{"compound": "BAlP2", "space_group": "P3m1, no. 156", "method": "PET-OMat-S (machine-learned potential)", "Voigt–Reuss–Hill shear modulus [GPa]": 74.74, "Hill-averaged Young's modulus [GPa]": 179.9, "elastic stiffness constant C11 [GPa]": 179.7, "elastic stiffness constant C12 [GPa]": 48.06, "elastic stiffness constant C13 [GPa]": 41.10, "elastic stiffness constant C33 [GPa]": 314.8}
{"compound": "ordered GdGa0.5Al0.5O3", "space_group": "Cm, no. 8", "method": "MACE-MPA-0 (machine-learned potential)", "Voigt–Reuss–Hill shear modulus [GPa]": 58.79, "Hill-averaged Young's modulus [GPa]": 154.7}